HISS predicts that (V_N + H) near the interface of polar-oriented GaN with overlying Si3N4 (6.0 Å deep in GaN, interface 2, N-face (000-1) GaN/Si3N4) (remark: one site in one model; a metastable level in HSE06; the same calculation in HSE06 missed its lab check) has a thermodynamic charge transition level ε(+1/0) referenced to the GaN valence band maximum of 2.40 eV. HSE06 gives the N_O substitutional defect near the SiO2/GaN interface, polar-face model (a-SiO2/GaN(000-1) N-face, interface 2, 2.6 Å into the a-SiO2, site bonded to 2 Si) (remark: one site in one model; includes a wider rearrangement of the stack; not converged with the cell's size; this method missed its lab check) a thermodynamic charge transition level ε(+3/+2) referenced to the GaN valence band maximum of 0.39 eV, a trap depth below the GaN conduction band edge, +3/+2 transition of 2.82 eV, a (+3/+2) charge transition level above the VBM of amorphous SiO2 of 1.43 eV, an E_CBM(a-SiO2) − ε(+3/+2) of 6.04 eV, a thermodynamic charge transition level ε(+2/+1) referenced to the GaN valence band maximum of 0.72 eV and a trap depth below the GaN conduction band edge, +2/+1 transition of 2.49 eV. HSE06 gives V_N defect in the interface region of Al2O3 on GaN(0001) (1.5 Å deep in GaN, interface 1, Ga-face (0001) GaN/Al2O3) (remark: one site in one model; a metastable level; the defect moves or rebonds away from this site; includes a wider rearrangement of the stack; this method missed its lab check) a thermodynamic charge transition level ε(+3/+2) referenced to the GaN valence band maximum of 2.50 eV. HSE06 predicts that V_O defect in the interface region of Al2SiO5 on GaN(0001) (4.0 Å into a-Al2SiO5 from interface 1, Ga-face GaN(0001)/a-Al2SiO5, site bonded to 2 Al and 1 Si) (remark: one site in one model; one charge is only metastable; a nearby site is lower; a lower state of another sort isn't counted; includes a wider rearrangement of the stack; a lower structure may be missing; this method missed its lab check) has a thermodynamic charge transition level ε(+2/+1) referenced to the GaN valence band maximum of 3.41 eV, a trap depth below the GaN conduction band edge, +2/+1 transition of -0.20 eV, a (+2/+1) charge transition level above the VBM of amorphous Al2SiO5 of 4.26 eV and an E_CBM(a-Al2SiO5) − ε(+2/+1) of 1.46 eV. r²SCAN gives gallium vacancy near the heterointerface of pseudomorphic Al0.5Ga0.5N grown on GaN(0001) (distance 4.1 Å into the Al0.5Ga0.5N from interface 1, Ga-face GaN(0001) against Al0.5Ga0.5N, site coordinated by 4 N) (remark: one site in one model; one charge is only metastable; a broken-symmetry spin state; the same calculation in HSE06 missed its lab check) a thermodynamic charge transition level ε(+1/0) referenced to the GaN valence band maximum of -0.02 eV. HSE06 gives gallium vacancy near the heterointerface of pseudomorphic Al0.25Ga0.75N grown on GaN(0001) (Al0.25Ga0.75N side of interface 2, which is the N-polar (000-1) face of GaN, 1.0 Å in, 4 N nearest neighbours) (remark: one site in one model; a metastable level; the defect moves or rebonds away from this site; not converged with the cell's size; this method missed its lab check) a thermodynamic charge transition level ε(+3/+2) referenced to the GaN valence band maximum of 1.01 eV, a trap depth below the GaN conduction band edge, +3/+2 transition of 2.20 eV, a thermodynamic charge transition level ε(+3/+2) referenced to the Al0.25Ga0.75N valence band maximum of 1.23 eV and a trap depth below the Al0.25Ga0.75N conduction band edge, +3/+2 transition of 2.49 eV. HSE06 gives a near-interface V_Ga at HfO2/GaN(0001) (0.9 Å into the GaN from interface 1 (Ga-face (0001) GaN against HfO2), site bonded to 3 N + 1 O) (remark: one site in one model; a metastable level; this method missed its lab check) a thermodynamic charge transition level ε(-1/-2) referenced to the GaN valence band maximum of 1.64 eV, a trap depth below the GaN conduction band edge, -1/-2 transition of 1.57 eV, a (-1/-2) charge transition level above the VBM of amorphous HfO2 of 2.70 eV and an E_CBM(a-HfO2) − ε(-1/-2) of 2.86 eV.